NbN (space group P63mc) by LDA (VWN) -> D(E) averaged from about 0.2 eV below to about 0.2 eV above E_F 0.295 states/eV per atom, Fermi velocity averaged over the Fermi surface 3.303 10⁵ m/s